| compound | space group | theory | E_mix (ref. K3B2Ta3O12 and K3B2Nb3O12, both P-62m) [meV atom⁻¹] |
|---|---|---|---|
| K3B2TaNb2O12 | No. 38 | GGA-PBEsol | 0.060 |